compound, system, functional, remark, zero-point energy [eV]
gaseous SeMe(OSiMe3), name: methyl(trimethylsiloxo)selenium, ωB97X-D3(BJ), -, 4.186
gaseous VH(NHMe)3⁺, "singlet, cation of: hydridotris(methylamido)vanadium", ωB97X-D3(BJ), -, 4.661
gaseous LaCl3(NMe3)⁺, "doublet, in loosely held pieces, cation of: trichloro(trimethylamine)lanthanum", ωB97X-D3(BJ), -, 3.367
gaseous Cr(OAc)3⁺, "triplet, cation of: tris(acetato)chromium", ωB97X-D3(BJ), -, 4.242
gaseous MoO2(NH2)(iPr-amd)⁻, "doublet, anion of: amido(N,N'-diisopropylacetamidinato)dioxomolybdenum", ωB97X-D3(BJ), -, 7.497
gaseous MnCp(CO)(CNMe)⁺, "sextet, cation of: carbonyl(cyclopentadienyl)(methyl isocyanide)manganese", ωB97X-D3(BJ), a ground state's spin is unsure, 3.775
gaseous Mg(tBu)2, name: bis(tert-butyl)magnesium, ωB97X-D3(BJ), -, 6.541
gaseous Pt(CO)3(CNMe), name: tricarbonyl(methyl isocyanide)platinum, ωB97X-D3(BJ), -, 1.925
gaseous Mn(CF3)(CO)4⁺, "doublet, cation of: tetracarbonyl(trifluoromethyl)manganese", ωB97X-D3(BJ), a ground state's spin is unsure, 1.296
gaseous CuF(hfac)⁺, "triplet, cation of: fluoro(hexafluoroacetylacetonato)copper", ωB97X-D3(BJ), a ground state's spin is unsure, 1.871
gaseous BMe3(thf)⁺, "doublet, cation of: trimethyl(tetrahydrofuran)boron", ωB97X-D3(BJ), -, 6.371